Computed values

r2SCAN+rVV10//rev-vdW-DF2 predicts that the reaction NH3* + Br* → NH2* + HBr* on Mo(110) (remark: not checked against measurements) has a ΔE of reaction with adsorbates at infinite separation of 1.87 eV.